single Zn adatom on a pseudomorphic Zn monolayer on Cu(100) by PBEsol (remark: not checked against measurements; the added element's arrangement is assumed) → hopping barrier along the easiest diffusion direction 0.242 eV, E<sub>a</sub> for exchange with a surface atom 0.159 eV
W monomer on a monolayer of Nb strained pseudomorphically to Mo(110) by PBEsol (remark: not checked against measurements; the added element's arrangement is assumed) → hopping barrier along the easiest diffusion direction 0.431 eV